First-principles data

formula; symmetry; functional; mean density of states in a window of roughly ±0.2 eV centred on E_F [states/eV per atom]
Rh5Pt4; I4/mmm; DFT-HSE06; 1.124
TiTa2NbMo4; R-3m, no. 166; DFT (LDA); 0.946